Experimentally, C (Fd-3m) has an electron mass of 0.386 m_e (diamond, single crystal, conductivity, time-resolved cyclotron resonance).
Q: What does DFT (PBE) give for diamond (C) (remark: doubtful: the result may have an error that comes from the set-up or the analysis)?
A: The electron effective mass is 0.40 electron masses.